- As7Ni12Pr2 (P-6, #174): DFT-r2SCAN plasma energy ħω_p 2.08 eV, √⟨v_F²⟩ 2.36 ×10⁵ m/s, figure of merit ρ0λ 29.0 ×10⁻¹⁶ Ω m², plasma frequency along the direction where it is lowest 1.44 eV, largest intraband plasma frequency 2.98 eV, ρ × λ (best axis) 14.8 ×10⁻¹⁶ Ω m²
- PdC10N2H8Br2Cl2 (P-1, #2): r2SCAN+rVV10 E_hull 292 meV/atom, atomisation energy per atom 4.71 eV atom⁻¹, mass per unit volume 2.41 g/cc
- Au3P7Si (P21/m, #11): DFT-HSE06 theoretical minimum direct energy gap 0.43 eV, theoretical Eg (with SOC) 0.26 eV, theoretical minimum direct band gap with spin-orbit coupling 0.45 eV
- AuLa3S7Sn (P63, #173): DFT-HSE06 theoretical band gap Eg 2.80 eV
- Rb3Ce3CdS8 (R-3m): r2SCAN+rVV10 NN Ce–S separation 2.76 Å, NN Cd–S separation 2.79 Å, NN Rb–S separation 3.31 Å
- InLa4SeTe2 (P2/m, #10): r2SCAN+rVV10 number of 5d electrons per lanthanum atom in filled states 2.1, occupied La 5d band centre relative to EF -2.55 eV, number of 4f electrons per lanthanum atom in filled states 0.1, occupied La 4f band centre relative to EF -2.01 eV, number of 5s electrons per indium atom in filled states 1.2, occupied In 5s band centre relative to EF -5.09 eV
- YPtAl3 (P21/m): DFT-r2SCAN D(EF) 0.36 per eV per atom
- NiSiF6·6H2O (R-3): r2SCAN+U+rVV10 shifted to the HSE06 gap lowest photon energy with direct absorption coefficient α_dir ≥ 1 μm⁻¹ 7.54 eV, theoretical optical absorption onset relative to Eg 0.77 eV, lowest photon energy with direct absorption coefficient α_dir ≥ 10 μm⁻¹ 7.61 eV, direct optical absorption coefficient α at λ = 589 nm 0.00 per μm, ideal solar cell efficiency η (thickness L = 0.5 μm, direct absorption) 0.0 %
- AsCrO6Zn (P42nm, #102): r2SCAN+U electron effective mass m* 2.90 m_0
- Mo3NNiPt (P213, #198): DFT-r2SCAN mean Bader atomic volume of molybdenum 12.7 Å³, mean Bader atomic volume of nickel 11.3 Å³, mean Bader atomic volume of platinum 18.1 Å³, mean Bader atomic volume of nitrogen 8.4 Å³
- HfNiRhIr (Pmmm), 193Ir Mössbauer spectrum: DFT-r2SCAN iridium isomer shift referenced to metallic iridium 0.96 mm/s
- SrPd4In6 (P-6m2): DFT-r2SCAN volume 21.2 Å³/atom
- CuMgP (Pnma, #62): DFT-r2SCAN mean atoms-in-molecules (AIM) charge on Mg 1.66 e, mean atoms-in-molecules (AIM) charge on Cu 0.04 e, mean atoms-in-molecules (AIM) charge on P -1.71 e
- BaPd2Sn2 (C2/m, #12): DFT-r2SCAN volume 25.3 Å³/atom
- Al3Mn4V (P4/mmm, #123): DFT-r2SCAN principal EFG component Vzz at the V site 1.46 ×10²¹ V/m², quadrupole asymmetry parameter for vanadium 0.00, absolute value of eQV_zz/h at the vanadium nucleus 1.84 MHz, highest nuclear quadrupole resonance frequency of vanadium 0.395 MHz
- BaNd2O5Pd (P4/mbm, #127): DFT-r2SCAN (remark: 4f levels left out) band gap pressure coefficient 23.7 meV/GPa, theoretical V(dE_g/dV) -3.17 eV, theoretical dE_g^dir/d ln V -2.72 eV, bulk modulus of elasticity 134 GPa